Computed values

formula	symmetry	method	result
Ba2 Bi2 Y1	Ibam, no. 72	r²SCAN+rVV10	EFG Vzz (Ba) -4.76 ×10²¹ V/m²; ηQ(Ba) 0.92; absolute value of the nuclear quadrupole coupling constant of barium 27.1 MHz; max. NQR freq. (Ba) 15.4 MHz; EFG Vzz (Y) -7.28 ×10²¹ V/m²; ηQ(Y) 0.79
perovskite CrPuO3	-	r²SCAN+U	EFG Vzz (Cr) -0.85 ×10²¹ V/m²; ηQ(Cr) 0.25; absolute value of the nuclear quadrupole coupling constant of chromium 3.10 MHz; max. NQR freq. (Cr) 1.56 MHz
As3 P1 S2 Y6	C2/m, no. 12	r2SCAN meta-GGA	EFG Vzz (P) 0.62 ×10²¹ V/m²; ηQ(P) 0.98; EFG Vzz (S) -0.90 ×10²¹ V/m²; ηQ(S) 0.43; absolute value of the nuclear quadrupole coupling constant of sulfur 1.52 MHz; max. NQR freq. (S) 0.782 MHz
Pd1 Ru1 Sn1 Zn1	Pmmm, no. 47	r2SCAN meta-GGA	EFG Vzz (Sn) -12.6 ×10²¹ V/m²; ηQ(Sn) 0.61
CaIrO3 (calcium iridate)	Cmcm, no. 63	r2SCAN meta-GGA	EFG Vzz (Ca) 0.86 ×10²¹ V/m²; ηQ(Ca) 0.01; absolute value of the nuclear quadrupole coupling constant of calcium 0.851 MHz; max. NQR freq. (Ca) 0.182 MHz
Al1 Ir2 Mn1	P4/mmm, no. 123	r2SCAN meta-GGA	EFG Vzz (Mn) -1.89 ×10²¹ V/m²; ηQ(Mn) 0.00; absolute value of the nuclear quadrupole coupling constant of manganese 15.0 MHz; max. NQR freq. (Mn) 4.51 MHz; EFG Vzz (Al) 0.46 ×10²¹ V/m²; ηQ(Al) 0.00
Ba1 Pd1 Te3 Y1	Cmcm, no. 63	r²SCAN+rVV10	EFG Vzz (Pd) -3.87 ×10²¹ V/m²; ηQ(Pd) 0.09; absolute value of the nuclear quadrupole coupling constant of palladium 61.8 MHz; max. NQR freq. (Pd) 18.5 MHz
Ba2 Cu3 Pd1 Sn4	P-4m2, no. 115	r2SCAN meta-GGA	EFG Vzz (Ba) 1.51 ×10²¹ V/m²; ηQ(Ba) 0.38; absolute value of the nuclear quadrupole coupling constant of barium 8.59 MHz; max. NQR freq. (Ba) 4.40 MHz; EFG Vzz (Pd) 3.70 ×10²¹ V/m²; ηQ(Pd) 0.00
F1 Nb3 O7	Pnma, no. 62	r2SCAN meta-GGA	EFG Vzz (F) 8.31 ×10²¹ V/m²; ηQ(F) 0.18
Cl4 Fr1 Sb1	C2/m, no. 12	r²SCAN+rVV10	EFG Vzz (Fr) 8.69 ×10²¹ V/m²; ηQ(Fr) 0.26; EFG Vzz (Sb) -13.9 ×10²¹ V/m²; ηQ(Sb) 0.07; absolute value of the nuclear quadrupole coupling constant of antimony 183 MHz; max. NQR freq. (Sb) 54.8 MHz
Ir1 Rh1 Y2 Zn1	Imm2, no. 44	r2SCAN meta-GGA	EFG Vzz (Y) -6.36 ×10²¹ V/m²; ηQ(Y) 0.51; EFG Vzz (Rh) -15.4 ×10²¹ V/m²; ηQ(Rh) 0.81; EFG Vzz (Zn) 10.4 ×10²¹ V/m²; ηQ(Zn) 0.43
In3 Mg3 Pt2 Rh1	P-62m, no. 189	r2SCAN meta-GGA	EFG Vzz (In) -8.98 ×10²¹ V/m²; ηQ(In) 0.37; absolute value of the nuclear quadrupole coupling constant of indium 168 MHz; max. NQR freq. (In) 27.6 MHz